Task: estimate the r2SCAN+rVV10 result for K₂S₆Sc₂Sn in C2/m.
Answer: vibrational free energy (50 K) 37 meV/atom, vibrational free energy (100 K) 34 meV/atom, vibrational free energy (200 K) 18 meV/atom, vibrational free energy (298 K) -8 meV/atom, vibrational free energy (600 K) -130 meV/atom and vibrational free energy (1000 K) -351 meV/atom

Q: What does r2SCAN meta-GGA give for Au₂Mn in I4/mmm?
A: The vibrational free energy (50 K) is 20 meV/atom, the vibrational free energy (100 K) is 13 meV/atom, the vibrational free energy (200 K) is -15 meV/atom, the vibrational free energy (298 K) is -55 meV/atom, the vibrational free energy (600 K) is -220 meV/atom and the vibrational free energy (1000 K) is -499 meV/atom.

Task: estimate the r2SCAN+U result for O₆Ti₂V in Pnnm.
Answer: vibrational free energy (50 K) 74 meV/atom, vibrational free energy (100 K) 73 meV/atom, vibrational free energy (200 K) 66 meV/atom, vibrational free energy (298 K) 53 meV/atom, vibrational free energy (600 K) -21 meV/atom and vibrational free energy (1000 K) -175 meV/atom

Q: What does r2SCAN meta-GGA give for IrSb₂ in P2₁/c?
A: The vibrational free energy (50 K) is 28 meV/atom, the vibrational free energy (100 K) is 24 meV/atom, the vibrational free energy (200 K) is 4 meV/atom, the vibrational free energy (298 K) is -27 meV/atom, the vibrational free energy (600 K) is -166 meV/atom and the vibrational free energy (1000 K) is -410 meV/atom.

Q: What does r2SCAN meta-GGA give for Sr₂GaTaO₆ (strontium gallium tantalate) in C2/m?
A: The vibrational free energy (50 K) is 59 meV/atom, the vibrational free energy (100 K) is 57 meV/atom, the vibrational free energy (200 K) is 46 meV/atom, the vibrational free energy (298 K) is 27 meV/atom, the vibrational free energy (600 K) is -69 meV/atom and the vibrational free energy (1000 K) is -253 meV/atom.

Q: What does r2SCAN+U give for GdCrO3 in Pnma?
A: The vibrational free energy (50 K) is 66 meV/atom, the vibrational free energy (100 K) is 65 meV/atom, the vibrational free energy (200 K) is 56 meV/atom, the vibrational free energy (298 K) is 40 meV/atom, the vibrational free energy (600 K) is -44 meV/atom and the vibrational free energy (1000 K) is -211 meV/atom.

Q: What does r2SCAN meta-GGA give for HfZrO₄ (HZO) in P1̄?
A: The vibrational free energy (50 K) is 69 meV/atom, the vibrational free energy (100 K) is 68 meV/atom, the vibrational free energy (200 K) is 60 meV/atom, the vibrational free energy (298 K) is 45 meV/atom, the vibrational free energy (600 K) is -36 meV/atom and the vibrational free energy (1000 K) is -198 meV/atom.

Q: What does r2SCAN meta-GGA give for FeSe₄V₂ in Cm?
A: The vibrational free energy (50 K) is 31 meV/atom, the vibrational free energy (100 K) is 27 meV/atom, the vibrational free energy (200 K) is 9 meV/atom, the vibrational free energy (298 K) is -20 meV/atom, the vibrational free energy (600 K) is -153 meV/atom and the vibrational free energy (1000 K) is -388 meV/atom.

Q: What does r2SCAN+rVV10 give for InS in R3m?
A: The vibrational free energy (50 K) is 25 meV/atom, the vibrational free energy (100 K) is 18 meV/atom, the vibrational free energy (200 K) is -8 meV/atom, the vibrational free energy (298 K) is -45 meV/atom, the vibrational free energy (600 K) is -201 meV/atom and the vibrational free energy (1000 K) is -469 meV/atom.

Q: What does r2SCAN meta-GGA give for HoPtSn in P6̄2m?
A: The vibrational free energy (50 K) is 19 meV/atom, the vibrational free energy (100 K) is 13 meV/atom, the vibrational free energy (200 K) is -14 meV/atom, the vibrational free energy (298 K) is -53 meV/atom, the vibrational free energy (600 K) is -217 meV/atom and the vibrational free energy (1000 K) is -494 meV/atom.

Task: estimate the r2SCAN+U result for orthorhombic neodymium manganite.
Answer: vibrational free energy (50 K) 60 meV/atom, vibrational free energy (100 K) 58 meV/atom, vibrational free energy (200 K) 49 meV/atom, vibrational free energy (298 K) 32 meV/atom, vibrational free energy (600 K) -58 meV/atom and vibrational free energy (1000 K) -233 meV/atom

Q: What does r2SCAN meta-GGA give for Ag₂F₄Pd in I4/mmm?
A: The vibrational free energy (50 K) is 36 meV/atom, the vibrational free energy (100 K) is 30 meV/atom, the vibrational free energy (200 K) is 8 meV/atom, the vibrational free energy (298 K) is -24 meV/atom, the vibrational free energy (600 K) is -164 meV/atom and the vibrational free energy (1000 K) is -408 meV/atom.

Task: estimate the r2SCAN meta-GGA result for Sr₂MgMoO₆ (strontium magnesium molybdate) in P2₁/c.
Answer: vibrational free energy (50 K) 62 meV/atom, vibrational free energy (100 K) 60 meV/atom, vibrational free energy (200 K) 49 meV/atom, vibrational free energy (298 K) 31 meV/atom, vibrational free energy (600 K) -62 meV/atom and vibrational free energy (1000 K) -242 meV/atom

Q: What does r2SCAN meta-GGA give for α-indium iodate?
A: The vibrational free energy (50 K) is 63 meV/atom, the vibrational free energy (100 K) is 60 meV/atom, the vibrational free energy (200 K) is 46 meV/atom, the vibrational free energy (298 K) is 24 meV/atom, the vibrational free energy (600 K) is -79 meV/atom and the vibrational free energy (1000 K) is -271 meV/atom.

Q: What does r2SCAN+U give for Cs2VO(P2O7) in Pnma?
A: The vibrational free energy (50 K) is 80 meV/atom, the vibrational free energy (100 K) is 76 meV/atom, the vibrational free energy (200 K) is 62 meV/atom, the vibrational free energy (298 K) is 40 meV/atom, the vibrational free energy (600 K) is -59 meV/atom and the vibrational free energy (1000 K) is -243 meV/atom.

Q: What does r2SCAN+U+rVV10 give for Cl₃CrRb in P1̄?
A: The vibrational free energy (50 K) is 26 meV/atom, the vibrational free energy (100 K) is 20 meV/atom, the vibrational free energy (200 K) is -5 meV/atom, the vibrational free energy (298 K) is -41 meV/atom, the vibrational free energy (600 K) is -193 meV/atom and the vibrational free energy (1000 K) is -455 meV/atom.